First-principles data

With PBE, we obtain for layered LCO (remark: doubtful) a static dielectric constant of 17.3.
Calculations on O3-NaScO2 [R-3m] ((0001)-plane biaxial strain: +4.5%, cell clamped out of plane) with PBEsol yield a static dielectric constant of 25.6.
With PBE, we obtain for HfSe2 (hafnium diselenide) [P2_1/c] (+2% equibiaxial strain in (100)) (remark: doubtful) a static dielectric constant of 25.7. When unstrained HfSe2 (CdI2 type, P-3m1) is measured, the static permittivity is 38.2 (in the basal plane, 298 K, infrared reflectance).
With PBE, we obtain for YPO4 [I41/amd] (on the lattice of YAsO4) a static dielectric constant of 14.8. Measurements on unstrained YPO4 (xenotime, I41/amd) find a static permittivity of 8.1 (natural mineral).
Calculations on SnO2 [P63mc] (+4.5% biaxial strain in the (0001) plane) with PBE+D3(BJ) (remark: doubtful) yield a static dielectric constant of 12.8. Measurements on unstrained SnO2 (P42/mnm) find a static permittivity of 9 (ceramic).
With PBE, we obtain for wurtzite ZnS [P63mc] (+2% biaxial strain in the (0001) plane) a static dielectric constant of 9.7. Experiment gives unstrained ZnS (β, F-43m) a static permittivity of 8.6 (300 K).
Calculations on HfTiZr2O8 [I-42m] (+0.75% biaxial strain in the (001) plane) with PBEsol yield a static dielectric constant of 40.8.
With PBEsol, we obtain for MgZnO2 [R3m] (pressure: 8 GPa) a static dielectric constant of 6.9.
Calculations on MgCdZn2O4 [Amm2] (-2.4% equibiaxial strain in (001)) with PBE (remark: doubtful) yield a static dielectric constant of 9.5.
With PBEsol, we obtain for HInO2 [Pnnm] (cell parameters taken from HGaO2) a static dielectric constant of 11.3.
Calculations on α-calcium fluoride (+3% [001] uniaxial strain) with PBEsol yield a static dielectric constant of 8.3. When unstrained CaF2 (fluorite, Fm-3m) is measured, the static permittivity is 6.8 (298 K, colourless).
With PBE, we obtain for MgS (magnesium sulfide) [P3m1] (+2% equibiaxial strain in (0001)) a static dielectric constant of 7.0. When unstrained MgS (rock salt, Fm-3m) is measured, the static permittivity is 11.
With r2SCAN, we obtain for ScIn2AlN4 [P-42m] a static dielectric constant of 11.0.
With PBEsol, we obtain for GeSi4C5 [I-4] a static dielectric constant of 10.6.
Calculations on Sc2In3Al3N8 [Cmm2] with PBE yield a static dielectric constant of 11.7.
Calculations on SrSnO3 [I4/mcm] (on the lattice of SrTiO3) with PBE yield a static dielectric constant of 15.6. Experimentally, unstrained SrSnO3 (Pnma) has a static permittivity of 12 (ceramic).